{"compound": "Si(100)-(2×1):H with one H on each dimer atom", "system": "etch step (*Ge)2(*SiH)SiF + HF(g) + H2O(g) → (*Ge)2SiF2 + *SiH2 + H2O(g) (HF breaking the Si-Si dimer bond, with H2O as the proton's relay; Ge in place of two of the site's Si neighbours), surface area of 1.18 nm² per cell", "method": "rev-vdW-DF2//r2SCAN+rVV10", "remark": "not checked against measurements", "ΔEco-ads of the two molecules prior to reaction (negative means binding) [eV]": -0.74, "ΔE (separated reactants → separated products) [eV]": -1.43, "reaction energy before product desorption, relative to the separated reactants [eV]": -1.62, "E_des of the gaseous product [eV]": 0.20}
{"compound": "α-cristobalite SiO2(101) with 4.9 single silanols per nm²", "system": "etch step (*O)3SnF + HF(g) + H2O(g) → (*O)2SnF2···*OH + H2O(g) (HF adding across the Sn-O back bond, with H2O as the proton's relay; Sn in place of the reacting Si atom), 1.63 nm² cell", "method": "r2SCAN+rVV10", "remark": "not checked against measurements", "pre-reaction coadsorption energy of the two molecules (negative values indicate binding) [eV]": -1.84, "ΔE_rxn with reactants and products at infinite separation [eV]": -0.90, "reaction energy ΔE at the most favourable site found (isolated reactants to isolated products) [eV]": -0.99, "energy of the adsorbed products relative to the separated reactants [eV]": -1.78, "desorption energy of the gas-phase product [eV]": 0.88}
{"compound": "amorphous Si₃N₄ with surface concentrations [F] = 4.3 nm⁻² and [NH] = 4.3 nm⁻²", "system": "etch step (*N)2SiF2 + HF(g) + NH3(g) → (*N)SiF3 + *NH + NH3(g) (HF breaking the Si-N back bond, with NH3 as the proton's relay; once the site has reacted with 1 HF), at the Si atom initially bonded to two F (1.58, 1.58 Å) and two N (1.72, 1.74 Å), 1.72 Å bond cleaved, 1.16 nm² surface cell", "method": "RPBE//r2SCAN+rVV10", "remark": "not checked against measurements; a lower adsorbed state, with the proton already passed, may exist; one patch of a glass that a learned potential made; one site of one small amorphous model; the surface is metastable, as it has a lower form", "pre-reaction coadsorption energy of the two molecules (negative values indicate binding) [eV]": -0.56}
{"compound": "Cl-covered Ge(111) with one adatom bound to each topmost Ge", "system": "etch step (*Ge)3GeCl + H2O(g) + H2O(g) → (*Ge)3Ge(OH) + HCl(g) + H2O(g) (H2O replacing Cl, with a second H2O as the proton's relay), simulation cell of 1.25 nm²", "method": "HSE06-D3(BJ)//r2SCAN+rVV10 with a ωB97M-V cluster correction", "remark": "not checked against measurements", "pre-reaction coadsorption energy of the two molecules (negative values indicate binding) [eV]": -0.42, "ΔE_rxn with reactants and products at infinite separation [eV]": 0.56, "energy of the adsorbed products relative to the separated reactants [eV]": -0.03, "combined desorption energy of the two volatile products [eV]": 0.59}